Computed values

Within HSE06, the (001) surface of RbReO4 (I41/a) (16.2 Å film) is found to have a calculated minimum direct band gap of 5.955 eV.

Within HSE06+D3(BJ), Ti substituting for V in V2NbMoS8 (Imm2) (1 in 4) (remark: doubtful: it includes the strain energy of another functional's geometry) is found to have a substitution energy of -0.88 eV.